DFT results

According to DFT-r2SCAN, rhombohedral WCdMg₂O₆ (#146) has a net moment of 0.00 μB per atom.